Computed values

Task: estimate the hybrid DFT (HSE06) result for orthorhombic Rb$_3$K$_3$Hg$_3$Te$_2$Se in Imm2, No. 44 (at p = 1 GPa).
Answer: calculated minimum direct band gap 2.508 eV

Q: What does HSE03 give for RbK2NaBr4 in P2/m (-1.5% biaxial strain in the (001) plane)?
A: The calculated minimum direct band gap is 5.114 eV.

Task: estimate the r²SCAN0 result for Ag2CdGeTe4 in I-42m (on the lattice of Ag2CdSiTe4).
Answer: calculated minimum direct band gap 1.367 eV

Q: What does hybrid DFT (HSE06) give for orthorhombic HgF$_2$ in Pnma, No. 62 (under uniaxial strain of +3% in the [100] direction)?
A: The calculated minimum direct band gap is 2.624 eV, the E(ε) − E(0) is 2.903 meV/atom and the σ (uniaxial, tension positive) is 1.903 GPa.